HCHO(a) → HCO(a) + H(a) on the Ir(111) surface with a preadsorbed chlorine density of 7.8 atoms/nm², supercell area of 1.03 nm² / rev-vdW-DF2 (remark: not checked against measurements; the layer rearranges into a higher form than its reference, and a lower one may exist; an adsorbed state may be short-lived; the search may have missed a lower arrangement of the layer) / ΔE_r (each adsorbed species calculated separately) -0.27 eV
reaction CO* → C* + O* on Si/Ti-terminated C54-TiSi2(131) (axes a < b < c) / optB88-vdW//rev-vdW-DF2 (remark: not checked against measurements; the surface itself rearranges) / ΔE_r (each adsorbed species calculated separately) -1.20 eV
Nb2O5 (amorphous), reaction Nb-O + HCl → Nb-Cl + H-O of one molecule with one Nb-O bond, for one representative 1.9 Å Nb–O bond, attacked Nb coordinated by 6 O, leaving O by 3 Nb, at 106° and 131° to the breaking bond / r2SCAN+rVV10 (remark: this method missed its lab check on reaction energies; a learned potential made the glass; other bonds change too; the search is unsure in glasses with a metal; the molecule falls apart with no barrier; the attacked bond doesn't fully break; includes a lasting rearrangement of the glass) / ΔE_rxn (vs. free molecule + empty glass, negative = favourable) 0.19 eV
β-Si3N4(0001) terminated with 6.0 NH2 and 6.0 NH groups per nm², reaction N-H* + N-Ti(NMe2)3* → (N)2Ti(NMe2)2* + HNMe2 (later ligand exchange; following N-H* + Ti(NMe2)4 → N-Ti(NMe2)3* + HNMe2; the grafted Ti is bonded to one NH of the surface), cell area 1.50 nm² / HSE06-D3(BJ)//r2SCAN+rVV10 (remark: not checked against measurements; may be largely strain) / reaction energy ΔE with the products at infinite separation 0.60 eV / ΔE to the adsorbed products (before desorption) 0.20 eV / desorption energy of the gas-phase product 0.40 eV
the reaction SiH2I2* → SiHI2* + H* on Si-terminated Mo3Si(110) precovered with 14.8 F per nm², 1.35 nm² cell / optB88-vdW//rev-vdW-DF2 (remark: not checked against measurements; the surface itself rearranges; the layer rearranges into a lower form than its reference; an adsorbed state may be short-lived; it may split as it lands; the layer rearranges into a higher form than its reference, and a lower one may exist; the layer has a lower arrangement that the search missed; may include a further rebuilding of the surface) / ΔE_r (each adsorbed species calculated separately) 0.04 eV
surface reaction Ti(CH3)Cl3* + SiCl3* ⟶ Ti(CH3)Cl2* + SiCl4* on the Si/Ti-terminated Ti5Si3(0001) slab / rev-vdW-DF2 (remark: this method puts whole depositions too far uphill; the program warned about an electronic state) / ΔE_r (each adsorbed species calculated separately) 0.55 eV
fluorinated α-phase Al2O3(0001) with 15.3 F per square nanometre, ligand transfer F* + BI3 → I* + BFI2, which hands I to a top Al atom (originally bonded to 3 O and 3 F), 1.37 nm² supercell / HSE06-D3(BJ)//r2SCAN+rVV10 (remark: not checked against measurements; a surface atom is also pulled from its site; the product has a lower form) / energy change of reaction, separated reactants to products after desorption 2.09 eV / product desorption energy 0.63 eV
OH-functionalized amorphous SiO2 (4.1 groups/nm²), reaction O-H* + (O)2Zr(NEtMe)2* → (O)3Zr(NEtMe)* + HNEtMe (later ligand exchange; following O-H* + Zr(NEtMe)4 → O-Zr(NEtMe)3* + HNEtMe and then O-H* + O-Zr(NEtMe)3* → (O)2Zr(NEtMe)2* + HNEtMe; the grafted Zr is bonded to two O of the surface), cell area 1.45 nm² / rev-vdW-DF2//r2SCAN+rVV10 (remark: not checked against measurements; one patch of a glass that a learned potential made) / energy of reaction to the separated products at the best site found 0.18 eV
Si44O66 model of amorphous SiOₓ with x = 1.5, reaction Si-Si + H2 → Si-H + H-Si of one molecule with one Si-Si bond, at one 2.41 Å bond picked as typical, with the attacked Si bonded to 4 Si, and the leaving Si to 2 O and 2 Si at angles of 102°, 110° and 118° to the bond / r2SCAN on r2SCAN+rVV10 geometries (remark: the same calculation in r2SCAN+rVV10 missed its lab check on reaction energies; the glass is a bond-switching model) / ΔE_rxn (vs. free molecule + empty glass, negative = favourable) 0.68 eV
reaction Pt(CH3)3(Cp)* → Pt(CH3)2(Cp)* + CH3* on Pt(111) / optB88-vdW//rev-vdW-DF2 (remark: this method puts whole depositions too far uphill; an adsorbate's ring lies on the surface, and has nearly left its metal) / ΔE_r (each adsorbed species calculated separately) -2.16 eV
Si(CH3)3(OH)* fragmentation step giving Si(CH3)3* + OH* on an W(110) slab / rev-vdW-DF2 (remark: not checked against measurements) / ΔE_r (each adsorbed species calculated separately) -0.64 eV
uncovered monoclinic HfO2 (-111), etch step F2(g) → F (on 1 Hf) + F (on 2 Hf), with the surface's O-Hf and O-O formed, and Hf-O parted (F2 breaking its F-F bond), 1.31 nm² supercell / HSE06-D3(BJ)//r2SCAN+rVV10 (remark: not checked against measurements; other bonds change too) / ΔE_rxn (separated reactants → product) -3.25 eV